DFT results

[DFT-r2SCAN] Pd4Cu2Zn3 in P-3m1: ⟨q_Bader⟩(Pd) = -0.40 e, ⟨q_Bader⟩(Cu) = 0.17 e, ⟨q_Bader⟩(Zn) = 0.42 e
[DFT-r2SCAN] BaPtIn in P213: ⟨q_Bader⟩(Ba) = 1.29 e, ⟨q_Bader⟩(Pt) = -1.48 e, ⟨q_Bader⟩(In) = 0.19 e
[r2SCAN+rVV10] Rb2BaNp2S7 in I4/mmm: ⟨q_Bader⟩(Rb) = 0.84 e, ⟨q_Bader⟩(Ba) = 1.57 e, ⟨q_Bader⟩(Np) = 2.01 e, ⟨q_Bader⟩(S) = -1.04 e
[DFT-r2SCAN] Pd3Cu2B in Cmmm: ⟨q_Bader⟩(Pd) = -0.19 e, ⟨q_Bader⟩(Cu) = 0.15 e, ⟨q_Bader⟩(B) = 0.27 e
[DFT-r2SCAN] Ba3V2O3S4 in P63: ⟨q_Bader⟩(Ba) = 1.56 e, ⟨q_Bader⟩(V) = 1.81 e, ⟨q_Bader⟩(O) = -1.13 e, ⟨q_Bader⟩(S) = -1.22 e
[r2SCAN+rVV10] CaGaAlSe4 in P4/nbm: ⟨q_Bader⟩(Ca) = 1.56 e, ⟨q_Bader⟩(Ga) = 1.04 e, ⟨q_Bader⟩(Al) = 2.23 e, ⟨q_Bader⟩(Se) = -1.21 e
[r2SCAN+U] anapaite (Ca2Fe(PO4)2·4H2O): ⟨q_Bader⟩(Ca) = 1.67 e, ⟨q_Bader⟩(Fe) = 1.51 e, ⟨q_Bader⟩(H) = 0.64 e, ⟨q_Bader⟩(P) = 3.86 e, ⟨q_Bader⟩(O) = -1.47 e
[DFT-r2SCAN] K2YHfS4 in P2/m: ⟨q_Bader⟩(K) = 0.79 e, ⟨q_Bader⟩(Y) = 1.95 e, ⟨q_Bader⟩(Hf) = 2.09 e, ⟨q_Bader⟩(S) = -1.41 e
[DFT-r2SCAN] CrMnRu2 in Amm2: ⟨q_Bader⟩(Cr) = 0.61 e, ⟨q_Bader⟩(Mn) = 0.41 e, ⟨q_Bader⟩(Ru) = -0.51 e
[r2SCAN+rVV10] Ba2PtAs3 in Fmmm: ⟨q_Bader⟩(Ba) = 1.33 e, ⟨q_Bader⟩(Pt) = -0.87 e, ⟨q_Bader⟩(As) = -0.60 e
[DFT-r2SCAN] CaB4Se7 in Pmn21: ⟨q_Bader⟩(Ca) = 1.55 e, ⟨q_Bader⟩(B) = 0.79 e, ⟨q_Bader⟩(Se) = -0.68 e
[DFT-r2SCAN] Mg2Cu3Ge in R-3m: ⟨q_Bader⟩(Mg) = 1.58 e, ⟨q_Bader⟩(Cu) = -0.74 e, ⟨q_Bader⟩(Ge) = -0.93 e